r2SCAN+rVV10 run on vitreous Nb2O5, one Ne atom, static, min.-energy site, 1 cell, d(center–nearest atom) = 2.61 Å in pristine glass, min. contact d(Ne···O) = 2.67 Å (remark: a learned potential made the glass) finished: Bader atomic charge Q(Ne) = -0.03 e, maximum displacement d_max of any glass atom = 0.07 Å, distortion energy of the glass matrix = 0.02 eV